{"formula": "AuAgF6", "sg": "P312", "case": "neutral interstitial Cu atom (Cu(i)), pure-element reservoirs, 24-atom supercell", "xc": "r2SCAN+rVV10", "E_f [eV]": -2.39}
{"formula": "TiSi4C5", "sg": "I-4", "case": "neutral vacancy on the Ti sublattice (V(Ti)), pure-element reservoirs, 40-atom supercell", "xc": "MACE-MPA-0 (machine-learned potential)", "E_f [eV]": 4.98}
{"formula": "Rh3CoNi3Al7", "sg": "P1", "case": "neutral Co-on-Ni antisite defect (Co(Ni)) (next to 8 Al, 2 Co and 4 Rh), pure-element reservoirs, 28-atom supercell", "xc": "r2SCAN+rVV10", "E_f [eV]": 0.10}
{"formula": "ordered InAs0.75Sb0.25", "sg": "P-4m2", "case": "neutral vacancy on the In sublattice (V(In)) (next to 2 As and 2 Sb), pure-element reservoirs, 32-atom supercell", "xc": "SCAN", "remark": "doubtful: it includes the strain energy of another functional's geometry", "E_f [eV]": 2.58}